compound	system	functional	remark	result
bare W(110)	MoCl5 adsorbed on a full inhibitor layer of p-toluidine (bound by toluidine → C7H8N* + ½ H2; 2.0 per nm²), less one molecule per cell,, 1.48 nm² cell	transition-state theory on optB88-vdW//r²SCAN+rVV10	not checked against measurements; with estimated vibrations	Arrhenius E_des for intact molecular desorption at 400 °C 6.95 eV; lg(k_des/s⁻¹), molecular desorption, T = 250 °C -48.3; lg(k_des/s⁻¹), molecular desorption, T = 400 °C -33.4; lg(k_des/s⁻¹), molecular desorption, T = 550 °C -23.9
methylated amorphous SiO₂ with 2.8 × 10¹⁴ Si-CH₃/cm² and 1.4 × 10¹⁴ OH/cm² (SiOCH model)	tetrakis(dimethylamido)hafnium adsorbed, supercell area of 1.45 nm²	transition-state theory on ωB97M-V//r²SCAN+rVV10	not checked against measurements; one patch of a glass that a learned potential made; the slab may have a lower form	Arrhenius E_des for intact molecular desorption at 250 °C 1.21 eV; lg(k_des/s⁻¹), molecular desorption, T = 150 °C 7.8; lg(k_des/s⁻¹), molecular desorption, T = 250 °C 10.6; lg(k_des/s⁻¹), molecular desorption, T = 350 °C 12.5
amorphous Si₃N₄ with 4.3 NH₂ and 4.3 NH per 100 Å² of surface	Mo(CO)6 adsorbed on a full inhibitor layer of acetic acid (bound by AcOH + NH2* → C2H3O2* + NH3; 4.3 per nm²), less one molecule per cell,, supercell area of 1.16 nm²	transition-state theory on r²SCAN+rVV10	not checked against measurements; one patch of a glass that a learned potential made; the slab has a lower form; with estimated vibrations	Arrhenius E_des for intact molecular desorption at 250 °C 0.52 eV; base-10 logarithm of the Arrhenius A factor for non-dissociative desorption in s⁻¹ at 250 °C 16.4; lg(k_des/s⁻¹), molecular desorption, T = 150 °C 10.3; lg(k_des/s⁻¹), molecular desorption, T = 250 °C 11.5; lg(k_des/s⁻¹), molecular desorption, T = 350 °C 12.2
bare (110) face of molybdenum	Mo(CO)6 adsorbed on a full inhibitor layer of trimethoxy(propyl)silane (bound by Si(nPr)(OMe)3 → SiC5H13O2* + CH2O* + ½ H2; 2.0 per nm²), less one molecule per cell,, supercell area of 1.54 nm²	transition-state theory on r²SCAN+rVV10	not checked against measurements; the adsorbed molecule has taken so much charge that it has all but reacted; the inhibitors move aside, over an unknown barrier; with estimated vibrations	Arrhenius E_des for intact molecular desorption at 250 °C 5.65 eV; base-10 logarithm of the Arrhenius A factor for non-dissociative desorption in s⁻¹ at 250 °C 20.5; lg(k_des/s⁻¹), molecular desorption, T = 150 °C -46.8; lg(k_des/s⁻¹), molecular desorption, T = 250 °C -33.9; lg(k_des/s⁻¹), molecular desorption, T = 350 °C -25.2